## Ga$_4$N$_6$ScY [C2/m]
hybrid DFT (HSE06) results
remark: doubtful: the cell and its end members may not have kept one structure
formation energy referenced to the C2/m phases of Y$_5$ScN$_6$ and Ga$_5$ScN$_6$: 66.20 meV/atom